Calculated properties

With rev-vdW-DF2//r²SCAN+rVV10, we obtain for SF6 adsorbed on α-cristobalite SiO2(101) with 4.9 Si-CH3 per nm² (coverage 0.61 per nm², intact) (remark: not checked against measurements) an adsorption energy (negative if bound) of -0.17 eV.